Calculated properties

## K4MoCO6 (C2)
DFT (PBEsol) results
mean distance from the Mo site to its 3 nearest neighbours: 1.879 Å